Computed values

formula	space group	system	functional	remark	result	measured
Li₃PS₄(100) surface	I-42m, no. 121	13.9 Å film	PET-MAD-S 1.6 (machine-learned potential)	-	surface energy per unit area 0.53 J/m^2	-
CsO₂	I4/mmm, no. 139	neutral carbon in an interstitial position (Cᵢ), under -2% of biaxial strain in the (001) plane, 24-atom cell, Cs-rich	AM05	doubtful: it includes the strain energy of another functional's geometry	formation enthalpy -4.31 eV	-
rock-salt BaS(110) surface	-	6.8 Å film	BLYP+D3(BJ)	-	conduction band minimum below the vacuum level 1.54 eV	BaS (cubic, Fm-3m): electron affinity = 0.84 eV (800 K)
AgCuGa₂Se₄	I-4, no. 82	-	GGA-PBEsol	-	unit cell dimension a 5.738 Å; length of lattice vector c 11.21 Å	-
As₃C₄PTe₂	-	freestanding sheet	GGA-PBEsol	-	density of states within about 0.4 eV of the Fermi energy 0.236 states/eV per atom; ΔE_mix vs. isostructural 2D C₂As₂Te and 2D C₂P₂Te -0.573 meV atom⁻¹	-
B₂FeNi(010) surface	Amm2, no. 38	5.7 Å film	GGA-PBEsol	-	work function φ 4.80 eV	-
ordered Cd₀.₂₅Mg₀.₂₅Zn₀.₅Se₀.₅Te₀.₅	Cmm2, no. 35	-	GGA-PBE	-	electron effective mass 0.10 m_0	-
zinc-blende AlP	F-43m	(110) surface, 7.8 Å film	revPBE+D3(BJ)	-	conduction band minimum below the vacuum level 4.21 eV	-